DFT results

Li2HgS2 (I4/mmm) by GGA-PBEsol → magnetization M 0.00 μ_B/atom
trigonal BaNi3O6 (P-31m) by r2SCAN meta-GGA → magnetization M 0.00 μ_B/atom